Calculated properties

Ba₂Pd₅Si₄ (space group Fmmm); r²SCAN; formation energy: -0.69 eV per atom
BiCdFeO4 (space group Cmcm); r2SCAN+U; formation energy: -1.38 eV per atom
WMo2Ru5 (space group Fmm2); r²SCAN; formation energy: -0.01 eV per atom
LiLa₂InS₅ (space group Cmc2₁); r²SCAN; formation energy: -1.87 eV per atom
Ce3AlVS7 (space group P63); r²SCAN; formation energy: -2.04 eV per atom
EuPb (space group P4/mmm); r²SCAN; formation energy: -0.71 eV per atom
Cs2PdNp3O12 (space group R-3m); r2SCAN+U; formation energy: -2.42 eV per atom
PtSbSe (space group P3m1); r²SCAN; formation energy: -0.39 eV per atom
MgZr6Zn23 (space group Fm-3m); r²SCAN; formation energy: -0.29 eV per atom
L21-Ni₂TiAl; r²SCAN; formation energy: -0.64 eV per atom
Ti₄BC₂ (space group Cmcm); r²SCAN; formation energy: -0.81 eV per atom
La₄SiSb₂ (space group I4̄2d); r2SCAN+rVV10; formation energy: -1.15 eV per atom
La2PdSi2 (space group C2/m); r²SCAN; formation energy: -0.92 eV per atom
PdSi₆₄ (space group P4̄3m); r²SCAN; formation energy: 0.01 eV per atom
Cu₁₄AuZn (space group Amm2); r²SCAN; formation energy: -0.01 eV per atom
CaZrWO₆ (space group P3̄1c); r²SCAN; formation energy: -3.06 eV per atom